When a surface Ti atom (bonded to 5 N, and to F of the adsorbate; 0.1 Å below the adsorbate-free surface's top heavy atom; one of 4 alike) beside the adsorbed product of the step WF5* → WF4* + F* (earlier: WF6 dissociates at its bond to F) on bare TiN(100) (coverage 0.86 per nm²) is calculated with RPBE ΔSCF on r²SCAN+rVV10 geometries (remark: its lab check passed, but had no case like this; its calibration, in a metal, may not carry over; the product may have lower forms), the Ti 2p3/2 BE (vs. EF, one-point calibration to experiment) is 454.82 eV. When a surface Ti atom (bonded to 5 O, and to O of the adsorbate; 2.7 Å below the adsorbate-free surface's top heavy atom; one of 2 alike) beside intact adsorbed RuO4 on chlorinated rutile TiO2(110), with 2.6 terminal Cl and 2.6 bridging Cl per nm² (surface coverage 0.87 nm⁻²) is calculated with HSE06 ΔSCF on r²SCAN+rVV10 geometries (remark: its lab check passed, but had no case like this; its calibration, in a metal, may not carry over; less sure, as electrons probably drifted into a level that the hole pulls down; less sure for a transition metal in a compound), the Ti 2p3/2 BE (vs. E_vac of the adsorbate-free surface, one-point calibration to experiment) is 464.51 eV.